1. tetragonal KGa3 (I-4m2), gap: HSE06, wavelength: 1550, thickness: 500: r2SCAN with independent particles and HSE06's gap spread of the onset of absorption between polarisations 0.13 eV, electronic permittivity by independent particles 24.87
2. monoclinic Ca3SbH(BH4)2 (P21), gap: HSE06, wavelength: 589, thickness: 500: r2SCAN with independent particles and HSE06's gap spread of the onset of absorption between polarisations 0.19 eV, absorption coefficient at 589 nm 0.00 per μm, limiting solar efficiency of a film 500 nm thick 8.0 %, electronic permittivity by independent particles 4.61